| Crystal | Space group | Method | Result |
|---|---|---|---|
| CuAu-ordered CuInSe$_{2}$ | - | r2SCAN+rVV10 | states at the Fermi level per eV per atom of its element (Cu 3d) 0.005; states at the Fermi level per eV per atom of its element (In 5s) 0.00; states at the Fermi level per eV per atom of its element (In 5p) 0.00; states at the Fermi level per eV per atom of its element (Se 4p) 0.003 |
| GaRhSr | P4/nmm | r²SCAN | interband ε2 (0.5 eV) 14; interband ε2 (0.75 eV) 33; interband ε2 (1 eV) 60; interband ε2 (1.25 eV) 32; interband ε2 (1.5 eV) 21; interband ε2 (2 eV) 14 |
| Ac$_{2}$K$_{2}$NpS$_{6}$ | C2/m | r2SCAN+rVV10 | net moment 0.27 μB per atom |
| Ir$_{2}$Si$_{2}$Zr | I4/mmm | r²SCAN | reflectance (450 nm) 42 %; reflectance (550 nm) 49 %; reflectance (633 nm) 51 %; reflectance (650 nm) 51 % |